Simulation summary

ZrGe$_{3}$Si$_{2}$N$_{8}$ (space group R$\bar{3}$m) was studied in HSE06, where its calculated minimum direct energy gap equals 2.541 eV.

Within LDA, CsPS$_{2}$ (space group R$\bar{3}$m) is found to have a calculated minimum direct energy gap of 1.374 eV.

Within HSE06, calcium metavanadate (CaV$_{2}$O$_{6}$) (space group C2/m) ([001] axis strained uniaxially by +0.5%) is found to have a calculated minimum direct energy gap of 4.532 eV.

Within GLLB-SC, SiGe (space group P4$_{3}$22) ([001] axis strained uniaxially by +2.4%) is found to have a calculated minimum direct energy gap of 0.765 eV.

In4GaP2Sb3 (space group R3m) (+1.6% biaxial strain in the (0001) plane) was studied in PBE0-1/3, where its calculated minimum direct energy gap equals 1.023 eV, its energy difference ΔE with respect to the unstrained lattice equals 5.624 meV/atom and its direction-averaged in-plane stress σ$_{ip}$ (positive for tension) equals 1.866 GPa.

Within DD-PBE0+SOC, AlSiO$_{3}$ (space group P$\bar{3}$1m) is found to have a calculated minimum direct energy gap of 8.818 eV.

zinc-blende cadmium selenide (space group F$\bar{4}$3m) ([110] axis strained uniaxially by +1.5%) was studied in PBE0, where its calculated minimum direct energy gap equals 2.090 eV, its energy difference ΔE with respect to the unstrained lattice equals 0.940 meV/atom and its σ (uniaxial, tension positive) equals 0.695 GPa. In experiments on unstrained CdSe (zinc blende, F-43m), the band gap is 1.71 eV.

Within HSE06, TiGeSi$_{2}$O$_{8}$ (space group Immm) (-0.8% isotropic strain within the (001) plane) is found to have a calculated minimum direct energy gap of 3.531 eV.